Simulation summary

At the r²SCAN level, RhPt₃Ge₂ (Pmc2₁) shows an avg. Bader charge (Rh) of -0.10 e, an avg. Bader charge (Pt) of -0.46 e and an avg. Bader charge (Ge) of 0.74 e.

At the r²SCAN+U level, Ca₄Mn₂Al₂O₁₁ (Fmmm) shows an avg. Bader charge (Ca) of 1.59 e, an avg. Bader charge (Mn) of 2.00 e, an avg. Bader charge (Al) of 2.57 e and an avg. Bader charge (O) of -1.41 e.

According to r²SCAN, TaV4Fe5 (P4/mmm) has an avg. Bader charge (Ta) of 0.69 e, an avg. Bader charge (V) of 0.81 e and an avg. Bader charge (Fe) of -0.79 e.

According to r²SCAN+rVV10, C₂H₂BrN₃Zn (P2₁/c) has an avg. Bader charge (Zn) of 1.20 e, an avg. Bader charge (C) of 1.10 e, an avg. Bader charge (N) of -1.03 e, an avg. Bader charge (H) of 0.16 e and an avg. Bader charge (Br) of -0.64 e.

At the r²SCAN level, CaRh₂TeO₆ (R3) shows an avg. Bader charge (Ca) of 1.63 e, an avg. Bader charge (Rh) of 1.33 e, an avg. Bader charge (Te) of 2.34 e and an avg. Bader charge (O) of -1.10 e.

According to r²SCAN+rVV10, indium(III) selenide (P-3m1) has an avg. Bader charge (In) of 1.21 e and an avg. Bader charge (Se) of -0.81 e.

At the r²SCAN+rVV10 level, C₁₂H₁₂O₄ (C2/m) shows an avg. Bader charge (C) of 0.33 e, an avg. Bader charge (H) of 0.06 e and an avg. Bader charge (O) of -1.19 e.

According to r²SCAN, Sc₂NiGe₃ (Cm) has an avg. Bader charge (Sc) of 1.50 e, an avg. Bader charge (Ni) of -0.67 e and an avg. Bader charge (Ge) of -0.77 e.

According to r²SCAN+U, manganese gallate (I-4) has an avg. Bader charge (Mn) of 1.50 e, an avg. Bader charge (Ga) of 1.92 e and an avg. Bader charge (O) of -1.34 e.

At the r²SCAN level, Ba₂AgTeO₆ (Fm-3m) shows an avg. Bader charge (Ag) of 1.07 e, an avg. Bader charge (Ba) of 1.62 e, an avg. Bader charge (Te) of 3.31 e and an avg. Bader charge (O) of -1.27 e.

According to r²SCAN+U+rVV10, C₄H₆NiO₆ (P2₁/c) has an avg. Bader charge (Ni) of 1.40 e, an avg. Bader charge (H) of 0.28 e, an avg. Bader charge (C) of 1.09 e and an avg. Bader charge (O) of -1.24 e.

At the r²SCAN level, BaPd2InGa (P4/nmm) shows an avg. Bader charge (Ba) of 1.27 e, an avg. Bader charge (Pd) of -0.87 e, an avg. Bader charge (In) of 0.25 e and an avg. Bader charge (Ga) of 0.21 e.